Calculated properties

formula  space group  system  method  remark  result
orthorhombic WNbCsO6  Imma  (100) plane strained biaxially by +3%  DFT-PBEsol  -  longest distance from Cs to its first shell of neighbours 3.855 Å; strain normal to the (100) plane -1.230 %
orthorhombic InCsOS  Pmm2  at p = 1.5 GPa  DFT-PBE  -  longest distance from Cs to its first shell of neighbours 2.826 Å; change in volume -3.613 %
CsSrBr3  Pnma  +2% biaxial strain in the (001) plane  DFT-PBE  -  longest distance from Cs to its first shell of neighbours 4.135 Å; strain normal to the (001) plane -2.374 %
Cs2Sn4Cl5Br5  Cm  -2.4% uniaxial strain along [100]  DFT-PBE  -  longest distance from Cs to its first shell of neighbours 4.002 Å; mean transverse strain 0.459 %
Cs2PNO6  Pm  -1% biaxial strain in the (100) plane  DFT-PBEsol  -  longest distance from Cs to its first shell of neighbours 3.651 Å; strain normal to the (100) plane 1.225 %
orthorhombic Cu2CsBr3  Cmcm  -0.5% [010] uniaxial strain  DFT-r2SCAN  -  longest distance from Cs to its first shell of neighbours 3.841 Å; mean transverse strain 0.140 %
orthorhombic CsCNS  Pnma  (001) plane strained biaxially by +1%  DFT-PBEsol  -  longest distance from Cs to its first shell of neighbours 3.378 Å; strain normal to the (001) plane -0.633 %
Cs2Sn2Br3I3  Cmmm  -  DFT-PBEsol  -  longest distance from Cs to its first shell of neighbours 4.907 Å
triclinic CsSb2Se4  P-1  (001) plane strained biaxially by +2%  DFT-PBEsol  -  longest distance from Cs to its first shell of neighbours 4.314 Å; strain normal to the (001) plane -1.739 %
orthorhombic ZnPbCs2Br6  Pmm2  -  DFT (LDA)  -  longest distance from Cs to its first shell of neighbours 4.152 Å
monoclinic CsSrCl3 (cesium strontium chloride)  Cm  uniaxially strained by +1.5% along [100], zero transverse strain  DFT-PBEsol  doubtful  longest distance from Cs to its first shell of neighbours 4.386 Å
orthorhombic Bi6Cd8NaCs  Pmmm  (001) plane strained biaxially by +1.5%  DFT-PBE  -  longest distance from Cs to its first shell of neighbours 4.982 Å; strain normal to the (001) plane -2.381 %
orthorhombic Ni3Cs2P2I2  Fmm2  (100) plane strained biaxially by -1%  DFT-PBEsol  -  longest distance from Cs to its first shell of neighbours 3.828 Å; strain normal to the (100) plane 0.715 %
orthorhombic Cu2CsI3  Cmcm  (010) plane strained biaxially by +1.5%  DFT-r2SCAN  -  longest distance from Cs to its first shell of neighbours 4.124 Å
orthorhombic HgCsSbSe3  Cmc21  (100) plane strained biaxially by -1%  DFT (LDA)  -  longest distance from Cs to its first shell of neighbours 3.760 Å; strain normal to the (100) plane 0.633 %
CsCdClI2  Pmmm  +0.5% biaxial strain in the (010) plane  DFT-PBE  -  longest distance from Cs to its first shell of neighbours 4.509 Å; strain normal to the (010) plane -0.281 %